Calculated properties

SrGeF in R-3m, #166, (11-20) facet, 4.1 Å thick film by DFT-r2SCAN => calculated band gap 0.83 eV
Ni<sub>5</sub>Ge in Cmmm, #65, (010) facet, 10.4 Å thick film by DFT-HSE06 => calculated band gap 0.00 eV